Simulation summary

## gaseous HF, name: hydrogen fluoride
B2GP-PLYP-D3(BJ)//ωB97X-D3(BJ) results
remark: not checked against measurements
adiabatic ionization energy: 15.92 eV

## gaseous CH2FCHF, name: 1,2-difluoroethyl radical
r2SCAN-D4//ωB97X-D3(BJ) results
adiabatic ionization energy: 8.56 eV

## gaseous AlMe2(NEt2), name: (diethylamido)dimethylaluminium
ωB97M-V//ωB97X-D3(BJ) results
remark: not checked against measurements
adiabatic ionization energy: 7.42 eV

## gaseous AlMe2, name: dimethylaluminium
r2SCAN-D4//ωB97X-D3(BJ) results
adiabatic ionization energy: 6.26 eV

## gaseous C7H6F2N (SMILES Nc1ccc([C](F)F)cc1)
ωB97M-V//ωB97X-D3(BJ) results
remark: not checked against measurements
adiabatic ionization energy: 5.94 eV

## gaseous NiCl, name: nickel monochloride
r2SCAN-D4//ωB97X-D3(BJ) results
remark: not checked against measurements
adiabatic ionization energy: 8.82 eV

## gaseous HO2, name: hydroperoxyl radical
B2GP-PLYP-D3(BJ)//ωB97X-D3(BJ) results
adiabatic ionization energy: 11.22 eV
adiabatic electron affinity: 0.97 eV

## gaseous COBr2, name: carbonyl bromide
B2GP-PLYP-D3(BJ)//ωB97X-D3(BJ) results
remark: not checked against measurements
adiabatic ionization energy (the cation is in loosely held pieces): 10.39 eV
vertical electron affinity: 0.13 eV
adiabatic electron affinity: 1.88 eV
anion vertical detachment energy: 3.89 eV

## gaseous ZnFBr, name: bromofluorozinc
r2SCAN-D4//ωB97X-D3(BJ) results
remark: not checked against measurements
adiabatic ionization energy: 11.10 eV
vertical electron affinity: 0.44 eV
adiabatic electron affinity: 1.18 eV
anion vertical detachment energy: 2.41 eV

## gaseous CF3C(O)CHCO
ωB97M-V//ωB97X-D3(BJ) results
remark: not checked against measurements
adiabatic ionization energy: 10.22 eV

## gaseous GaClI2, name: chlorodiiodogallium
ωB97M-V//ωB97X-D3(BJ) results
remark: not checked against measurements
adiabatic ionization energy: 9.61 eV
adiabatic electron affinity: 2.10 eV

## gaseous GeMe2(NEt2), name: (diethylamido)dimethylgermanium
ωB97M-V//ωB97X-D3(BJ) results
remark: not checked against measurements
adiabatic ionization energy: 5.57 eV

## gaseous RuO2H, name: hydridodioxoruthenium
CCSD(T)//ωB97X-D3(BJ) results
remark: not checked against measurements
adiabatic ionization energy (the cation is rearranged): 9.18 eV
vertical electron affinity: 2.55 eV
adiabatic electron affinity: 2.89 eV
anion vertical detachment energy: 2.84 eV

## gaseous SeMe2, name: dimethylselenium
PBE0-D3(BJ)//ωB97X-D3(BJ) results
remark: not checked against measurements
adiabatic ionization energy: 8.15 eV

## gaseous HfF3(NMe2), name: (dimethylamido)trifluorohafnium
CCSD(T)//ωB97X-D3(BJ) results
remark: not checked against measurements; a structure keeps a stray imaginary mode
adiabatic ionization energy: 8.63 eV

## gaseous CH2ClI, name: chloroiodomethane
r2SCAN-D4//ωB97X-D3(BJ) results
adiabatic ionization energy: 9.53 eV